monoclinic HfO₂, (La_Hf + Cuᵢ) complex, total magnetic moment 1 μB for q = +1 and 0 μB for q = 0; DFT-HSE06 (remark: such values missed their lab check); Franck–Condon relaxation energy in charge state +1 after a vertical transition from charge state 0: 1.80 eV; Franck–Condon relaxation energy in charge state 0 after a vertical transition from charge state +1: 1.45 eV
Si-I, (Al_Si + Pt_Si) complex, total magnetic moment 0 μB for q = +1 and 1 μB for q = 0; HISS (remark: such values missed their lab check); Franck–Condon relaxation energy in charge state +1 after a vertical transition from charge state 0: 0.16 eV; Huang–Rhys factor in charge state +1, starting from the geometry of charge state 0: 12; effective phonon energy ħΩ in charge state +1, along the +1/0 configuration coordinate: 14 meV; Franck–Condon relaxation energy in charge state 0 after a vertical transition from charge state +1: 0.17 eV; Huang–Rhys factor in charge state 0, starting from the geometry of charge state +1: 13; effective phonon energy ħΩ in charge state 0, along the +1/0 configuration coordinate: 14 meV
wurtzite AlN in P63mc, C on Al's site, net spin 1 μB at charge -2 and 0 μB at charge -3, in a metastable form at charge -2; DFT-HSE06 (remark: one charge is never the lowest (negative U); such values missed their lab check); Franck–Condon relaxation energy in charge state -2 after a vertical transition from charge state -3: 0.99 eV; Huang–Rhys factor in charge state -2, starting from the geometry of charge state -3: 16; effective phonon energy ħΩ in charge state -2, along the -2/-3 configuration coordinate: 55 meV; Franck–Condon relaxation energy in charge state -3 after a vertical transition from charge state -2: 1.06 eV; Huang–Rhys factor in charge state -3, starting from the geometry of charge state -2: 15; effective phonon energy ħΩ in charge state -3, along the -2/-3 configuration coordinate: 62 meV
HfSiO₄ in I4₁/amd, F_O center, total magnetic moment 1 μB for q = 0 and 0 μB for q = -1; HISS (remark: one charge is never the lowest (negative U); such values missed their lab check); Franck–Condon relaxation energy in charge state 0 after a vertical transition from charge state -1: 2.03 eV; Huang–Rhys factor in charge state 0, starting from the geometry of charge state -1: 42; effective phonon energy ħΩ in charge state 0, along the 0/-1 configuration coordinate: 44 meV; Franck–Condon relaxation energy in charge state -1 after a vertical transition from charge state 0: 2.12 eV; Huang–Rhys factor in charge state -1, starting from the geometry of charge state 0: 35; effective phonon energy ħΩ in charge state -1, along the 0/-1 configuration coordinate: 57 meV
4H-SiC, complex of a vanadium-on-Si substitution and a missing Si atom, Si h site and Si k site, spin polarization 0 μB at q=+1, 1 μB at q=0, metastable atomic arrangement at q=+1; DFT-r2SCAN (remark: the same atoms are lower as another defect; the spin is unsure; may be a broken-symmetry spin state; one charge would lose its carrier to a band; such values missed their lab check); Franck–Condon relaxation energy in charge state +1 after a vertical transition from charge state 0: 0.19 eV; Huang–Rhys factor in charge state +1, starting from the geometry of charge state 0: 2.5; effective phonon energy ħΩ in charge state +1, along the +1/0 configuration coordinate: 56 meV; Franck–Condon relaxation energy in charge state 0 after a vertical transition from charge state +1: 0.25 eV; Huang–Rhys factor in charge state 0, starting from the geometry of charge state +1: 3.2; effective phonon energy ħΩ in charge state 0, along the +1/0 configuration coordinate: 65 meV
sapphire (Al₂O₃), Nb_Al center, total magnetic moment 2 μB for q = 0 and 3 μB for q = -1; DFT-HSE06 (remark: such values missed their lab check); Franck–Condon relaxation energy in charge state 0 after a vertical transition from charge state -1: 1.11 eV; Huang–Rhys factor in charge state 0, starting from the geometry of charge state -1: 13; effective phonon energy ħΩ in charge state 0, along the 0/-1 configuration coordinate: 77 meV; Franck–Condon relaxation energy in charge state -1 after a vertical transition from charge state 0: 1.09 eV; Huang–Rhys factor in charge state -1, starting from the geometry of charge state 0: 13; effective phonon energy ħΩ in charge state -1, along the 0/-1 configuration coordinate: 75 meV
ZrHfO₄ in Pc, (C_O + Hᵢ) complex, at an O site coordinated by 2 Hf and 1 Zr (mean distance 2.11 Å), magnetic moment 1 μB in charge state 0 and 0 μB in charge state -1, metastable configuration in charge state -1; HISS (remark: one charge is never the lowest (negative U); such values missed their lab check); Franck–Condon relaxation energy in charge state 0 after a vertical transition from charge state -1: 1.19 eV; Huang–Rhys factor in charge state 0, starting from the geometry of charge state -1: 29; effective phonon energy ħΩ in charge state 0, along the 0/-1 configuration coordinate: 35 meV; Franck–Condon relaxation energy in charge state -1 after a vertical transition from charge state 0: 1.22 eV; Huang–Rhys factor in charge state -1, starting from the geometry of charge state 0: 31; effective phonon energy ħΩ in charge state -1, along the 0/-1 configuration coordinate: 34 meV
c-In₂O₃, (Ga_In + v_In) complex, first In site 6-coordinate by O, mean 2.19 Å, second In site 6-coordinate by O, mean 2.19 Å, spin-only moments 1 μB (charge -2) and 0 μB (charge -3), charge -3 in a higher-lying local minimum; HISS (remark: one charge is never the lowest (negative U); such values missed their lab check); Franck–Condon relaxation energy in charge state -2 after a vertical transition from charge state -3: 1.45 eV; Huang–Rhys factor in charge state -2, starting from the geometry of charge state -3: 49; effective phonon energy ħΩ in charge state -2, along the -2/-3 configuration coordinate: 27 meV; Franck–Condon relaxation energy in charge state -3 after a vertical transition from charge state -2: 1.50 eV; Huang–Rhys factor in charge state -3, starting from the geometry of charge state -2: 47; effective phonon energy ħΩ in charge state -3, along the -2/-3 configuration coordinate: 29 meV
zinc-blende GaAs in F-43m, (As_Ga + Hᵢ) complex, net magnetization 0 μB (q = +1), 1 μB (q = 0), metastable geometry for q = +1; DFT-r2SCAN (remark: one charge is never the lowest (negative U); such values missed their lab check); Franck–Condon relaxation energy in charge state +1 after a vertical transition from charge state 0: 0.11 eV; Huang–Rhys factor in charge state +1, starting from the geometry of charge state 0: 5.0; effective phonon energy ħΩ in charge state +1, along the +1/0 configuration coordinate: 20 meV; Franck–Condon relaxation energy in charge state 0 after a vertical transition from charge state +1: 0.11 eV; Huang–Rhys factor in charge state 0, starting from the geometry of charge state +1: 5.2; effective phonon energy ħΩ in charge state 0, along the +1/0 configuration coordinate: 20 meV
β-Si₃N₄, (Ge_Si + P_Si) complex, net magnetization 0 μB (q = -1), 1 μB (q = -2), metastable geometry for q = -2; DFT-r2SCAN (remark: it has rearranged away from the named sites; one charge is never the lowest (negative U); such values missed their lab check); Franck–Condon relaxation energy in charge state -1 after a vertical transition from charge state -2: 1.45 eV; Huang–Rhys factor in charge state -1, starting from the geometry of charge state -2: 34; effective phonon energy ħΩ in charge state -1, along the -1/-2 configuration coordinate: 38 meV; effective phonon energy ħΩ in charge state -2, along the -1/-2 configuration coordinate: 36 meV; luminescence band width at 0 K for capture of a hole by the defect with charge -2: 0.62 eV
cubic diamond (C), Y_C center, total magnetic moment 1 μB for q = +2 and 0 μB for q = +1; DFT-HSE06 (remark: may be a broken-symmetry spin state; the spin is unsure; such values missed their lab check); Franck–Condon relaxation energy in charge state +2 after a vertical transition from charge state +1: 0.29 eV; Huang–Rhys factor in charge state +2, starting from the geometry of charge state +1: 13; effective phonon energy ħΩ in charge state +2, along the +2/+1 configuration coordinate: 23 meV; Franck–Condon relaxation energy in charge state +1 after a vertical transition from charge state +2: 0.28 eV; Huang–Rhys factor in charge state +1, starting from the geometry of charge state +2: 11; effective phonon energy ħΩ in charge state +1, along the +2/+1 configuration coordinate: 24 meV
alpha-quartz SiO₂, (Zr_Si + Zr_Si) complex, net magnetization 0 μB (q = 0), 1 μB (q = -1), metastable geometry for q = -1; DFT-r2SCAN (remark: the same atoms are lower as another defect; the pair isn't bound at some charges; such values missed their lab check); Franck–Condon relaxation energy in charge state 0 after a vertical transition from charge state -1: 1.30 eV
monoclinic ZrO2 in P21/c, Sb on Zr's site, net spin 0 μB at charge +1 and 1 μB at charge 0; DFT-HSE06 (remark: one charge is never the lowest (negative U); such values missed their lab check); Franck–Condon relaxation energy in charge state +1 after a vertical transition from charge state 0: 1.46 eV; Huang–Rhys factor in charge state +1, starting from the geometry of charge state 0: 30; effective phonon energy ħΩ in charge state +1, along the +1/0 configuration coordinate: 45 meV; Franck–Condon relaxation energy in charge state 0 after a vertical transition from charge state +1: 1.42 eV; Huang–Rhys factor in charge state 0, starting from the geometry of charge state +1: 33; effective phonon energy ħΩ in charge state 0, along the +1/0 configuration coordinate: 38 meV
wurtzite ZnO, (N_O + Hᵢ) complex, total magnetic moment 1 μB for q = +3 and 0 μB for q = +2; HISS (remark: one charge is never the lowest (negative U); the pair isn't bound at some charges; such values missed their lab check); Franck–Condon relaxation energy in charge state +3 after a vertical transition from charge state +2: 1.31 eV; Huang–Rhys factor in charge state +3, starting from the geometry of charge state +2: 37; effective phonon energy ħΩ in charge state +3, along the +3/+2 configuration coordinate: 32 meV; Franck–Condon relaxation energy in charge state +2 after a vertical transition from charge state +3: 1.48 eV; Huang–Rhys factor in charge state +2, starting from the geometry of charge state +3: 41; effective phonon energy ħΩ in charge state +2, along the +3/+2 configuration coordinate: 34 meV
wurtzite GaN in P6₃mc, (Ca_Ga + Mn_Ga) complex, total magnetic moment 2 μB for q = +1 and 3 μB for q = 0; DD-r2SCAN (remark: such values missed their lab check); Franck–Condon relaxation energy in charge state +1 after a vertical transition from charge state 0: 0.63 eV; Huang–Rhys factor in charge state +1, starting from the geometry of charge state 0: 12; effective phonon energy ħΩ in charge state +1, along the +1/0 configuration coordinate: 49 meV; Franck–Condon relaxation energy in charge state 0 after a vertical transition from charge state +1: 0.76 eV; Huang–Rhys factor in charge state 0, starting from the geometry of charge state +1: 14; effective phonon energy ħΩ in charge state 0, along the +1/0 configuration coordinate: 50 meV
MgO in Fm-3m, Hf_Mg center, total magnetic moment 1 μB for q = +1 and 2 μB for q = 0; DFT-HSE06 (remark: from an extrapolated curve; such values missed their lab check); Franck–Condon relaxation energy in charge state 0 after a vertical transition from charge state +1: 1.25 eV; Huang–Rhys factor in charge state 0, starting from the geometry of charge state +1: 18
rutile TiO₂, Cr_Ti center, total magnetic moment 2 μB for q = 0 and 3 μB for q = -1; DFT-r2SCAN (remark: depends on the cell's size; such values missed their lab check); Franck–Condon relaxation energy in charge state 0 after a vertical transition from charge state -1: 0.71 eV; Huang–Rhys factor in charge state 0, starting from the geometry of charge state -1: 18; effective phonon energy ħΩ in charge state 0, along the 0/-1 configuration coordinate: 29 meV; Franck–Condon relaxation energy in charge state -1 after a vertical transition from charge state 0: 0.85 eV; Huang–Rhys factor in charge state -1, starting from the geometry of charge state 0: 22; effective phonon energy ħΩ in charge state -1, along the 0/-1 configuration coordinate: 31 meV